{"compound": "amorphous In-Ga-Zn oxide (In:Ga:Zn = 3:1:2)", "system": "O atom (bonded to 2 In and 1 Zn; to 4 In without the defect; 1.78 Å from the defect) at an O vacancy (charge +2; the missing O was bonded to 3 In and 1 Zn; nearest metals Zn at 1.9 Å, In at 1.9 Å, In at 2.6 Å, In at 2.9 Å and In at 3.0 Å)", "method": "r2SCAN meta-GGA", "remark": "such values missed their lab check; a learned potential made the glass", "C_Q (e²qQ/h) of ¹⁷O [MHz]": -3.21, "EFG tensor asymmetry": 0.54}
{"compound": "amorphous InGaZnO4", "system": "O atom (bonded to 1 Ga and 2 Zn; 2.56 Å from the defect) at an O vacancy (charge 0; the missing O was bonded to 1 In, 1 Ga and 2 Zn; nearest metals Ga at 1.8 Å, In at 2.3 Å, Zn at 2.5 Å, Zn at 2.5 Å and Zn at 3.2 Å)", "method": "LAK on r2SCAN geometries", "remark": "such values missed their lab check; a learned potential made the glass", "C_Q (e²qQ/h) of ¹⁷O [MHz]": 4.17}
{"compound": "amorphous In-Zn mixed oxide with a molar In-to-Zn ratio of 1:2", "system": "O atom (bonded to 2 In and 2 Zn at 2.01 to 2.23 Å), quenched sample no. 2, free of defects", "method": "LAK on r2SCAN geometries", "remark": "such values missed their lab check; a learned potential made the glass", "C_Q (e²qQ/h) of ¹⁷O [MHz]": 6.04}
{"compound": "non-crystalline In–Ga–Zn oxide with [In]:[Ga]:[Zn] = 2:1:2", "system": "O atom (bonded to 1 In, 2 Ga and 1 Zn; to 1 In and 2 Ga without the defect; 2.94 Å from the defect) at an O vacancy holding one H (charge +1; as H on metal; the missing O was bonded to 1 In and 2 Ga; nearest metals Ga at 2.1 Å, Ga at 2.4 Å, In at 2.7 Å, Zn at 3.2 Å and Zn at 3.2 Å)", "method": "r2SCAN meta-GGA", "remark": "such values missed their lab check; a learned potential made the glass", "C_Q (e²qQ/h) of ¹⁷O [MHz]": 2.65, "EFG tensor asymmetry": 0.45}
{"compound": "non-crystalline In–Ga–Zn oxide with [In]:[Ga]:[Zn] = 2:1:1", "system": "O atom (bonded to 1 In, 1 Ga and 1 Zn at 1.80 to 2.12 Å), quenched sample no. 6, free of defects", "method": "LAK on r2SCAN geometries", "remark": "such values missed their lab check; a learned potential made the glass", "C_Q (e²qQ/h) of ¹⁷O [MHz]": 4.79}
{"compound": "non-crystalline In–Ga–Zn oxide with [In]:[Ga]:[Zn] = 4:2:3", "system": "O atom (bonded to 1 In, 1 Ga and 1 Zn; 2.83 Å from the defect) at interstitial H (charge -1; as H on metal; nearest metals In at 1.8 Å, Ga at 2.3 Å, Ga at 2.7 Å, Zn at 2.8 Å and Zn at 3.0 Å)", "method": "r2SCAN meta-GGA", "remark": "such values missed their lab check; a learned potential made the glass; usually not the lowest form at this charge", "C_Q (e²qQ/h) of ¹⁷O [MHz]": 5.11, "EFG tensor asymmetry": 0.44}
{"compound": "non-crystalline In–Ga–Zn oxide with [In]:[Ga]:[Zn] = 1:1:2", "system": "O atom (bonded to 2 In and 1 Zn at 1.90 to 2.15 Å), quenched sample no. 3, free of defects", "method": "r2SCAN meta-GGA", "remark": "such values missed their lab check; a learned potential made the glass", "C_Q (e²qQ/h) of ¹⁷O [MHz]": 4.74, "EFG tensor asymmetry": 0.21}
{"compound": "non-crystalline In–Ga–Zn oxide with [In]:[Ga]:[Zn] = 5:1:6", "system": "O atom (bonded to 2 In and 1 Ga; 3.64 Å from the defect) at an O vacancy holding one H (charge +1; as H on metal; the missing O was bonded to 4 In; nearest metals In at 1.9 Å, In at 2.3 Å, In at 2.3 Å, In at 2.4 Å and In at 3.8 Å)", "method": "HSE06 on r2SCAN geometries", "remark": "such values missed their lab check; a learned potential made the glass", "C_Q (e²qQ/h) of ¹⁷O [MHz]": 3.94}
{"compound": "amorphous In-Ga mixed oxide with a molar In-to-Ga ratio of 1:2", "system": "O atom (bonded to 1 In and 2 Ga; 3.62 Å from the defect) at interstitial H (charge +1; as a hydroxyl; nearest metals Ga at 2.5 Å, Ga at 2.5 Å, Ga at 2.7 Å, Ga at 3.3 Å and Ga at 3.5 Å)", "method": "r2SCAN meta-GGA", "remark": "such values missed their lab check; a learned potential made the glass", "C_Q (e²qQ/h) of ¹⁷O [MHz]": 5.26, "EFG tensor asymmetry": 0.14}
{"compound": "non-crystalline In–Ga–Zn oxide with [In]:[Ga]:[Zn] = 4:1:1", "system": "O atom (bonded to 2 In and 1 Ga; 3.44 Å from the defect) at an O vacancy holding one H (charge -1; as H on metal; the missing O was bonded to 1 In and 2 Ga; nearest metals Zn at 1.7 Å, In at 1.8 Å, In at 2.3 Å, In at 2.4 Å and Ga at 3.5 Å)", "method": "HSE06 on r2SCAN geometries", "remark": "such values missed their lab check; a learned potential made the glass; metals trap two of the electrons, and in HSE06 such forms are almost never as stable as charge +1", "C_Q (e²qQ/h) of ¹⁷O [MHz]": 5.60}
{"compound": "amorphous In-Zn oxide (In:Zn = 1:1)", "system": "O atom (bonded to 2 In and 2 Zn; 2.87 Å from the defect) at an O vacancy holding one H (charge -1; as H on metal; the missing O was bonded to 1 In and 3 Zn; nearest metals Zn at 1.8 Å, Zn at 2.1 Å, In at 2.2 Å, Zn at 2.4 Å and Zn at 3.3 Å)", "method": "LAK on r2SCAN geometries", "remark": "such values missed their lab check; a learned potential made the glass; it may ionize in a larger cell; metals trap two of the electrons, and in HSE06 such forms are almost never as stable as charge +1", "C_Q (e²qQ/h) of ¹⁷O [MHz]": 4.16}
{"compound": "amorphous In-Ga-Zn oxide (In:Ga:Zn = 3:1:1)", "system": "O atom (neighbours Ga at 1.88 Å (which has 4 O), Zn at 2.17 Å (4 O), In at 2.20 Å (6 O), In at 2.23 Å (5 O); 2.69 Å from the defect) at an O vacancy (charge +2; the missing O was bonded to 3 In and 1 Ga; nearest metals Ga at 2.1 Å, In at 2.5 Å, In at 2.5 Å, In at 2.7 Å and In at 3.3 Å)", "method": "LAK on r2SCAN geometries", "remark": "such values missed their lab check; a learned potential made the glass", "C_Q (e²qQ/h) of ¹⁷O [MHz]": -2.68, "EFG tensor asymmetry": 0.57}
{"compound": "amorphous In-Ga oxide (In:Ga = 1:1)", "system": "O atom (bonded to 3 In; 3.00 Å from the defect) at interstitial H (charge +1; as a hydroxyl; nearest metals In at 2.6 Å, In at 2.7 Å, Ga at 2.8 Å, In at 2.8 Å and Ga at 2.9 Å)", "method": "HSE06 on r2SCAN geometries", "remark": "such values missed their lab check; a learned potential made the glass", "C_Q (e²qQ/h) of ¹⁷O [MHz]": 4.43}
{"compound": "amorphous In-Ga mixed oxide with a molar In-to-Ga ratio of 3:1", "system": "O atom (bonded to 2 In and 1 Ga at 1.83 to 2.16 Å) (the higher in coupling of 2 such), quenched sample no. 4, free of defects", "method": "r2SCAN with semicore states", "remark": "such values missed their lab check; a learned potential made the glass", "C_Q (e²qQ/h) of ¹⁷O [MHz]": 5.62}
{"compound": "non-crystalline In–Ga–Zn oxide with [In]:[Ga]:[Zn] = 1:3:6", "system": "O atom (bonded to 1 In, 1 Ga and 1 Zn; 3.80 Å from the defect) at an O vacancy (charge 0; the missing O was bonded to 2 In, 1 Ga and 1 Zn; nearest metals Zn at 1.8 Å, In at 1.8 Å, Ga at 2.3 Å, In at 2.6 Å and Zn at 3.3 Å)", "method": "HSE06 on r2SCAN geometries", "remark": "such values missed their lab check; a learned potential made the glass; it may ionize in a larger cell", "C_Q (e²qQ/h) of ¹⁷O [MHz]": 6.20}
{"compound": "amorphous In-Zn mixed oxide with a molar In-to-Zn ratio of 2:1", "system": "O atom (neighbours In at 2.13 Å (which has 5 O), In at 2.22 Å (5 O), In at 2.25 Å (5 O), In at 2.31 Å (6 O); 2.76 Å from the defect) at an O vacancy (charge +2; the missing O was bonded to 3 In; nearest metals In at 2.2 Å, In at 2.2 Å, In at 2.8 Å, In at 3.3 Å and In at 3.6 Å)", "method": "r2SCAN meta-GGA", "remark": "such values missed their lab check; a learned potential made the glass; includes a lasting rearrangement of the glass", "C_Q (e²qQ/h) of ¹⁷O [MHz]": 2.77, "EFG tensor asymmetry": 0.77}